First-principles data

We ran ωB97X-D3(BJ) on gaseous BCl2(OSiH3)⁺ (doublet, cation of: dichloro(siloxy)borane) and found that its highest Hirshfeld spin population among the chlorine atoms is 0.40 and its Hirshfeld spin population on the siloxo ligand is 0.57.
We ran ωB97X-D3(BJ) on gaseous HfCl3I⁺ (doublet, cation of: trichloroiodohafnium) and found that its highest Hirshfeld spin population among the chlorine atoms is 0.10 and its Hirshfeld spin on I is 0.89.
When gaseous NiCl2(AsH3)⁺ (doublet, cation of: (arsine)dichloronickel) is calculated with ωB97X-D3(BJ), the highest Hirshfeld spin population among the chlorine atoms is 0.09 and the Hirshfeld spin population on the arsine ligand is -0.11.
When gaseous TaCl4(NSi2H6)⁺ (doublet, cation of: tetrachloro(disilylamido)tantalum) is calculated with ωB97X-D3(BJ), the highest Hirshfeld spin population among the chlorine atoms is 0.09 and the Hirshfeld spin population on the disilylamido ligand is 0.85.
When gaseous LaCl3(OH2)⁺ (doublet, cation of: aquatrichlorolanthanum) is calculated with ωB97X-D3(BJ), the highest Hirshfeld spin population among the chlorine atoms is 0.49 and the Hirshfeld spin population on the aqua ligand is 0.0.
We ran ωB97X-D3(BJ) on gaseous GeCl3(SMe)⁺ (doublet, cation of: trichloro(methanethiolato)germane) and found that its highest Hirshfeld spin population among the chlorine atoms is 0.01 and its Hirshfeld spin population on the methanethiolato ligand is 0.95.
We ran ωB97X-D3(BJ) on gaseous SnCl3(SMe)⁻ (doublet, anion of: trichloro(methanethiolato)tin) and found that its highest Hirshfeld spin population among the chlorine atoms is 0.20 and its Hirshfeld spin population on the methanethiolato ligand is 0.09.
We ran ωB97X-D3(BJ) on gaseous GeCl3(O2CH)⁻ (doublet, anion of: trichloro(formato)germane) and found that its highest Hirshfeld spin population among the chlorine atoms is 0.23 and its Hirshfeld spin population on the formato ligand is 0.04.
We ran ωB97X-D3(BJ) on gaseous HfCl4(NCMe)⁺ (doublet, cation of: (acetonitrile)tetrachlorohafnium) and found that its highest Hirshfeld spin population among the chlorine atoms is 0.51 and its Hirshfeld spin population on the acetonitrile ligand is 0.00.
We ran ωB97X-D3(BJ) on gaseous MoCl3(OtBu)⁺ (doublet, cation of: (tert-butoxo)trichloromolybdenum) and found that its highest Hirshfeld spin population among the chlorine atoms is 0.10 and its Hirshfeld ρ_spin(OtBu) is 0.03.
We ran ωB97X-D3(BJ) on gaseous InCl2(OSiH3)⁺ (doublet, cation of: dichloro(siloxo)indium) (remark: the ion is at best metastable) and found that its highest Hirshfeld spin population among the chlorine atoms is 0.36 and its Hirshfeld spin population on the siloxo ligand is 0.62.
When gaseous WCl5(NHMe)⁻ (doublet, anion of: pentachloro(methylamido)tungsten) is calculated with ωB97X-D3(BJ), the highest Hirshfeld spin population among the chlorine atoms is 0.07 and the Hirshfeld spin population on the methylamido ligand is 0.00.